According to r²SCAN, BaTiN2 (P4/nmm, no. 129) has a r.m.s. amplitude of thermal vibration of Ba along the c-axis at T = 298 K of 0.092 Å, an rms displacement of Ba perpendicular to c at 298 K of 0.084 Å, a r.m.s. amplitude of thermal vibration of Ti along the c-axis at T = 298 K of 0.064 Å, an rms displacement of Ti perpendicular to c at 298 K of 0.063 Å, a r.m.s. amplitude of thermal vibration of N along the c-axis at T = 298 K of 0.091 Å and an rms displacement of N perpendicular to c at 298 K of 0.082 Å.